First-principles data

compound	system	functional	remark	O–C bond length [Å]	O–Hf bond length [Å]	r(O_ads–Si_surf) [Å]	height relative to the topmost heavy atom of the surface before adsorption [Å]
amorphous SiO2 with 4.1 OH groups/nm²	O atom (in C8H20HfO4; bonded to C and Hf, and to Si of the surface) of reacted Hf(OEt)4 (split into C6H15HfO3 (on O) and C2H5O (on Si)), coverage 0.34 × 10¹⁴ cm⁻²	r²SCAN+rVV10	one small patch, and a learned potential made the glass; the surface is metastable, as it has a lower form; other products may be lower	1.45	2.47	1.64	-0.2